hexagonal magnesium rhodium boride MgRh3B2 [P6/mmm], neutral magnesium vacancy / DFT-r2SCAN / M_tot(with vacancy) − M_tot(pristine) 0.00 μB